Compound, Space group, System, Theory, Remark, Result
Pt₄Cu₂InGa, I4/mmm, -, AM05, -, density of states within about 0.2 eV of the Fermi level 0.231 states/eV per atom
Ru4IrCoSi2, P-4m2, -, HSE06, -, density of states within about 0.2 eV of the Fermi level 0.397 states/eV per atom; spin polarisation near the Fermi level 0.74 %; largest spin moment on one atom 1.978 μB
Sc₃In₃Sb₂Se₄, P1̄, -, PET-OMat-S (machine-learned potential), -, energy of formation -0.86 eV/atom
KNaNb₂Se₆, Cmm2, -, MACE-MPA-0 (machine-learned potential), -, lowest optical phonon at the zone centre (negative if imaginary) 31.75 cm⁻¹
La₆Sn₃O₂, I4/mmm, -, PBEsol, -, volume 28.1 Å³/atom
MgAg₂GeSe₄, Ama2, -, MACE-MPA-0 (machine-learned potential), -, energy of formation -0.37 eV/atom
Cs₆TeSO₈F₂, F4̄3m, -, DD-r2SCANH, -, calculated band gap 6.77 eV
MnCuZn₆, Fm3̄m, -, MACE-MPA-0 (machine-learned potential), not the ground state, energy of formation -0.03 eV/atom
Y₄CNS₂, P2/m, "biaxial ε∥ = +1.6%, (001) plane", r2SCAN, -, longest distance from N to its first shell of neighbours 2.533 Å; strain normal to the (001) plane -0.973 %
Mn6C2O, P42/mnm, -, r2SCAN, -, lattice constant a 4.755 Å; lattice constant c 8.778 Å; density 6.186 g/cm³; mean distance to the nearest neighbour 1.972 Å
Ta5Os, Cmmm, -, r2SCAN, -, volume 17.2 Å³/atom
Mg₅PdIn₂, I4/mmm, "biaxial ε∥ = -1%, (001) plane", CHGNet 0.3.0 (machine-learned potential), -, "energy relative to the unstrained cell 0.247 meV/atom; mean in-plane stress, positive in tension -0.217 GPa"
Sc₂Cr₂CSi₂, C2/m, under 12 GPa, MACE-MPA-0 (machine-learned potential), -, volume 13.3 Å³/atom
KRuO₃, R3̄, -, SCAN, -, calculated band gap 0.00 eV
ZrW₂PtS₈, P3m1, -, r2SCAN+rVV10, -, density 6.484 g/cm³; mean distance to the nearest neighbour 2.446 Å; lattice constant a 3.434 Å; lattice constant c 22.83 Å; mean distance from the W site to its 6 nearest neighbours 2.449 Å
Ru₂PtAgAl₆, Amm2, -, r2SCAN, -, density 7.761 g/cm³; mean distance to the nearest neighbour 2.590 Å; lattice constant a 4.479 Å; lattice constant b 4.479 Å; lattice constant c 14.23 Å; mean distance from the Pt site to its 14 nearest neighbours 2.855 Å